Calculated properties

Compound  Symmetry  Case  Functional  Remark  Result
CTe2 (carbon ditelluride)  R-3m  -  rVV10  -  hole eff. mass (directional harmonic avg.) 0.324 m_e; elastic stiffness coefficient c11 13.34 GPa; elastic stiffness coefficient c12 9.75 GPa; elastic stiffness coefficient c13 1.93 GPa; elastic stiffness coefficient c33 38.90 GPa
YSc2AlN4  C2/m  biaxially strained by +2% in the (010) plane  SCAN  -  hole eff. mass (directional harmonic avg.) 0.416 m_e
NO2  P-1  -  r2SCAN+D3(BJ)  doubtful  hole eff. mass (directional harmonic avg.) 1.392 m_e
Ag3AuCd2Ge2S4Se4  C2  -  r2SCAN  -  hole eff. mass (directional harmonic avg.) 0.767 m_e